First-principles data

With r2SCAN+rVV10 with HSE06 band edges, we obtain for chalcopyrite AgAlTe2(110) with a tetragonal HfH2(101) overlayer (remark: this method failed a lab check: a barrier's change between two metals on one substrate) an electron barrier of 0.956 eV and a hole barrier of 1.01 eV. Calculations on Fm-3m PbF2(111) on P63/mmc Li3P(0001) with r2SCAN+rVV10 with HSE06 band edges yield a valence offset (film less substrate) of -3.19 eV and a conduction offset (film less substrate) of 0.957 eV. Calculations on monoclinic Pt3Si(11-1)/trigonal GaAsO4(0001) with r2SCAN+rVV10 yield a shortest distance across of 1.71 Å and an interface dipole of -0.150 eV. With r2SCAN+rVV10, we obtain for tetragonal TaO2(100)/stannite Cu2CdSnTe4(101) a shortest distance across of 2.02 Å and an interface dipole of 0.0406 eV. Calculations on P63/mmc Tb(0001) on Fm-3m YH2(111) with r2SCAN+rVV10 yield a work of separation of 1.98 J/m², a shortest distance across of 2.25 Å and a contact potential of 0.421 eV. Calculations on orthorhombic CaSO4(001)/cubic Si(111) with r2SCAN+rVV10 yield a shortest distance across of 1.86 Å. Calculations on the Au(001)/Li3PO4(110) interface with r2SCAN+rVV10 (remark: this method failed a lab check: a work of adhesion's change between two substrates) yield a work of separation of 0.500 J/m², a work of adhesion (at most twice the metal's surface energy) of 0.498 J/m² and a contact angle of 130 degrees. With r2SCAN, we obtain for C in Ag at 450 K a free energy of segregation to grain boundaries of -0.260 eV, a segregation energy at the deepest site of -0.491 eV and a volume added per dissolved atom of 10.6 Å³. With r2SCAN+rVV10, we obtain for cubic LuS(100)/trigonal Ti3O(0001) a work of separation of 2.22 J/m², a shortest distance across of 2.52 Å and a contact potential of -2.22 eV. Calculations on the hexagonal Si3N4(10-10)/rhombohedral NaInS2(10-14) heterojunction with r2SCAN+rVV10 with HSE06 band edges yield a valence offset (film less substrate) of -0.648 eV and a conduction offset (film less substrate) of 2.34 eV. With r2SCAN+rVV10 with HSE06 band edges, we obtain for Fm-3m Cs2PtCl6(111) on Fm-3m SrF2(111) a valence offset (film less substrate) of 1.79 eV and a conduction offset (film less substrate) of -4.12 eV. With r2SCAN+rVV10, we obtain for hexagonal TaB2(10-11)/cubic LaS(100) a work of separation of 1.90 J/m², a shortest distance across of 2.62 Å and a contact potential of 2.43 eV. Calculations on L10 MnPt(110)/rhombohedral RbLuSe2(0001) with r2SCAN+rVV10 (remark: this method failed a lab check: work of separation) yield a work of separation of 0.422 J/m². Calculations on cubic LaTe(100)/monoclinic MgWO4(11-1) with r2SCAN+rVV10 yield a shortest distance across of 2.28 Å and an interface dipole of -1.46 eV. With r2SCAN+rVV10, we obtain for R-3c LaAlO3(0001) on R-3m GaGeTe(0001) a work of separation of 0.290 J/m², a shortest distance across of 3.20 Å and an interface dipole of -0.111 eV. Calculations on cubic Sc2O3(110)/tetragonal Si3Ge(112) [diamond structure (110)] with r2SCAN+rVV10 yield a work of separation of 1.17 J/m², a shortest distance across of 1.69 Å and an interface dipole of -2.18 eV.